| Crystal | Symmetry | Theory | net magnetic moment μ [μB per atom] |
|---|---|---|---|
| Ta3NbTc4 | Im-3m | DFT-r2SCAN | 0.00 |